crystal; case; method; remark; oxygen K-edge photoabsorption cross section at peak 1 of 3 [Mb]; σ_peak (O K-edge, 2nd of 3 peaks) [Mb]; σ_abs at the 3rd of 3 O K-edge peaks [Mb]
amorphous form of InGaZnO4; "O atom (of a hydroxyl; neighbours Zn at 1.94 Å (which has 4 O), In at 2.15 Å (5 O), In at 2.30 Å (5 O); H at 1.016 Å; 1.02 Å from the defect) at interstitial H (charge +1; as a hydroxyl; nearest metals In at 2.5 Å, Ga at 2.5 Å, Zn at 2.5 Å, In at 2.5 Å and In at 3.0 Å), spectral broadening 1 eV, measured ZnO peak used as the energy calibration standard"; r2SCAN with half a core hole; "not checked against measurements; a learned potential made the glass"; 0.90; 1.07; 1.11